Calculated properties

an O vacancy near the interface of amorphous HfO2 on monolayer WS2 (6.1 Å into the amorphous HfO2 from interface 2, at a site bonded to 3 Hf) was studied in HSE06+D3(BJ) (remark: one site in one model; shallow levels aren't counted; a nearby site is lower; a lower state of another sort isn't counted; a lower structure may be missing), where its stable net charge for a Fermi energy anywhere between the band edges of the WS2 monolayer equals 2 e.